{"compound": "L12 Fe₃Pd(111) slab", "system": "4.3 Å film", "method": "DFT-PBE", "density of states within about 0.2 eV of the Fermi energy [states/eV per atom]": 1.294, "degree of spin polarisation around EF [%]": -71.15, "highest spin moment of any atom [Bohr magnetons]": 2.715}
{"compound": "TaWGeSi3", "space_group": "Amm2", "system": "(010) surface, 9.2 Å film", "method": "optB86b-vdW", "density of states within about 0.2 eV of the Fermi energy [states/eV per atom]": 0.550}
{"compound": "AlInO₃", "space_group": "R3c, No. 161", "system": "V_Al⁰ defect, 40-atom cell, from the pure elements", "method": "DFT (LDA)", "defect formation enthalpy ΔHf [eV]": 13.12}
{"compound": "CdZnSSe", "space_group": "R3m, No. 160", "system": "Cl_Se defect, 1 in 7", "method": "DFT (LDA)", "energy of substitution [eV]": 0.78}
{"compound": "t-HfO₂(100) slab", "system": "9.0 Å film", "method": "DFT (LDA)", "conduction band minimum below the vacuum level [eV]": 2.23, "experiment": "HfO2 (phase not stated): electron affinity 2.5 eV"}
{"compound": "InCu₇O₄", "space_group": "C2/m, No. 12", "system": "V_O⁰ defect (3-fold site), 24-atom cell, from the pure elements", "method": "r2SCAN+D4", "defect formation enthalpy ΔHf [eV]": 2.53}
{"compound": "Al₃Ga₃As₄Sb₂", "space_group": "Cm, No. 8", "method": "DFT (r2SCAN)", "mean nearest-neighbour (NN) distance of aluminum for a coordination number of 4 [Å]": 2.529, "mean nearest-neighbour (NN) distance of gallium for a coordination number of 4 [Å]": 2.527}
{"compound": "L12 TiZn₃(111) slab", "system": "13.4 Å film", "method": "DFT-PBEsol", "vacuum work function [eV]": 3.99}